Computed values

hybrid DFT (HSE06) gives the pyroxene-type GaBiO3 (001) surface (14.9 Å thick film) an E_vac − E_VBM of 5.42 eV.